Calculated properties

SrPdGa (space group Pbcm); r²SCAN; quadrupole coupling size (Pd): 158 MHz; highest NQR line (Pd): 46.8 MHz; field gradient Vzz (Ga): -6.47 ×10²¹ V/m²; field gradient's asymmetry (Ga): 0.29; quadrupole coupling size (Ga): 26.7 MHz; highest NQR line (Ga): 13.6 MHz
BaSc2Pd9 (space group R-3m); r²SCAN; quadrupole coupling size (Sc): 2.66 MHz; highest NQR line (Sc): 0.570 MHz
BaVO3Cl (space group Pnma); r²SCAN; quadrupole coupling size (V): 2.24 MHz; highest NQR line (V): 0.432 MHz; field gradient Vzz (Cl): -1.24 ×10²¹ V/m²; field gradient's asymmetry (Cl): 0.66; quadrupole coupling size (Cl): 2.45 MHz; highest NQR line (Cl): 1.31 MHz
MnRu4Ga3 (space group I4/mmm); r²SCAN; quadrupole coupling size (Ru): 18.2 MHz; highest NQR line (Ru): 5.33 MHz
KGdMnS3 (space group Cmcm); r²SCAN+rVV10; quadrupole coupling size (Gd): 306 MHz; highest NQR line (Gd): 158 MHz; field gradient Vzz (Mn): -3.67 ×10²¹ V/m²; field gradient's asymmetry (Mn): 0.19; quadrupole coupling size (Mn): 29.3 MHz; highest NQR line (Mn): 8.72 MHz
CaGe2NbO7 (space group C2); r²SCAN; quadrupole coupling size (Ge): 28.7 MHz; highest NQR line (Ge): 4.49 MHz; field gradient Vzz (Nb): 5.45 ×10²¹ V/m²; field gradient's asymmetry (Nb): 0.01; quadrupole coupling size (Nb): 42.1 MHz; highest NQR line (Nb): 7.02 MHz
L12 Mn3Sb (space group Pm-3m); r²SCAN; quadrupole coupling size (Sb): 60.1 MHz; highest NQR line (Sb): 18.0 MHz
Ca2NbWO6 (space group P2_1/c); r²SCAN+U; quadrupole coupling size (Nb): 15.3 MHz; highest NQR line (Nb): 2.47 MHz; field gradient Vzz (W): -3.28 ×10²¹ V/m²; field gradient's asymmetry (W): 0.78
LaHo2TaO7 (space group Cmcm); r²SCAN; quadrupole coupling size (Ta): 2339 MHz; highest NQR line (Ta): 499 MHz
Cs2Rb3ReO6 (space group C2/m); r²SCAN; quadrupole coupling size (Re): 108 MHz; highest NQR line (Re): 31.2 MHz
SrCoNpO5 (space group C2/c); r²SCAN+U; quadrupole coupling size (Co): 31.8 MHz; highest NQR line (Co): 6.80 MHz
CuGa(SO4)2 (space group C2/m); r²SCAN; quadrupole coupling size (Ga): 4.62 MHz; highest NQR line (Ga): 2.34 MHz; field gradient Vzz (S): -1.88 ×10²¹ V/m²; field gradient's asymmetry (S): 0.83; quadrupole coupling size (S): 3.16 MHz; highest NQR line (S): 1.75 MHz
Li2AcAlO4 (space group I-42m); r²SCAN; quadrupole coupling size (O): 0.576 MHz; highest NQR line (O): 0.157 MHz
KNa2AlO3 (space group Pnma); r²SCAN; quadrupole coupling size (Na): 2.63 MHz; highest NQR line (Na): 1.34 MHz; field gradient Vzz (Al): -2.34 ×10²¹ V/m²; field gradient's asymmetry (Al): 0.15; quadrupole coupling size (Al): 8.29 MHz; highest NQR line (Al): 2.47 MHz
NbPdPtAl (space group P4mm); r²SCAN; quadrupole coupling size (Pd): 40.1 MHz; highest NQR line (Pd): 12.0 MHz; field gradient Vzz (Al): -0.15 ×10²¹ V/m²; field gradient's asymmetry (Al): 0.00; quadrupole coupling size (Al): 0.541 MHz; highest NQR line (Al): 0.162 MHz
RbBa4Sb3O (space group I4/mcm); r²SCAN+rVV10; quadrupole coupling size (Ba): 43.7 MHz; highest NQR line (Ba): 24.9 MHz; field gradient Vzz (O): -0.29 ×10²¹ V/m²; field gradient's asymmetry (O): 0.00; quadrupole coupling size (O): 0.180 MHz; highest NQR line (O): 0.054 MHz
Y3Ag3TiS8 (space group R-3m); r²SCAN; quadrupole coupling size (Ti): 0.340 MHz; highest NQR line (Ti): 0.073 MHz
LiBiZnO4 (space group Imma); r²SCAN; quadrupole coupling size (Bi): 388 MHz; highest NQR line (Bi): 62.2 MHz; field gradient Vzz (Zn): 3.90 ×10²¹ V/m²; field gradient's asymmetry (Zn): 0.16; quadrupole coupling size (Zn): 11.5 MHz; highest NQR line (Zn): 3.43 MHz
TiCo4Zn3 (space group I4/mmm); r²SCAN; quadrupole coupling size (Co): 19.5 MHz; highest NQR line (Co): 3.78 MHz
Ti3ON (space group R3c); r²SCAN; quadrupole coupling size (O): 0.816 MHz; highest NQR line (O): 0.245 MHz; field gradient Vzz (N): -0.79 ×10²¹ V/m²; field gradient's asymmetry (N): 0.00; quadrupole coupling size (N): 0.391 MHz; highest NQR line (N): 0.293 MHz
CsScIn2I6 (space group R3); r²SCAN+rVV10; quadrupole coupling size (Sc): 1.12 MHz; highest NQR line (Sc): 0.240 MHz
CoNi9Sb2 (space group P4/mmm); r²SCAN; quadrupole coupling size (Sb): 29.6 MHz; highest NQR line (Sb): 8.89 MHz
CoNiPd2 (space group P4/mmm); r²SCAN; quadrupole coupling size (Ni): 0.719 MHz; highest NQR line (Ni): 0.359 MHz; field gradient Vzz (Pd): 2.00 ×10²¹ V/m²; field gradient's asymmetry (Pd): 0.00; quadrupole coupling size (Pd): 31.9 MHz; highest NQR line (Pd): 9.56 MHz
SrCoAl4 (space group Pmma); r²SCAN; quadrupole coupling size (Co): 12.0 MHz; highest NQR line (Co): 2.41 MHz